Computed values

Nb3Si5As [C2] by PET-OMat-S (machine-learned potential) -> ΔEf -0.48 eV atom⁻¹
tetragonal NbBiO5 [No. 85] by r2SCAN -> ΔEf -1.69 eV atom⁻¹